At the DD-PBE0 on HSE06 geometries level, interstitial Co in alpha-Al2O3 (R-3c) (charge +1, spin 1, about S6 symmetry, nucleus: Al with 6 O at 1.84 to 1.97 Å, 3.68 Å from the atom with the most spin, mean of 6 alike) (remark: the isotropic part lacks core polarization) shows an isotropic ²⁷Al HFCC of 1.80 MHz and a ²⁷Al anisotropic hyperfine constant b (A∥ = a + 2b) of 0.48 MHz.
At the DD-PBE0 on HSE06 geometries level, the C–Zn complex (C_N–Zn_Al) in wurtzite AlN (charge -1, spin 1/2, about C3v symmetry, nucleus: Al with 3 N at 1.89 to 1.92 Å and 1 C at 1.91 Å, 1.91 Å from the atom with the most spin, mean of 3 alike) (remark: the isotropic part lacks core polarization) shows an isotropic ²⁷Al HFCC of -25.5 MHz and a ²⁷Al anisotropic hyperfine constant b (A∥ = a + 2b) of 1.86 MHz.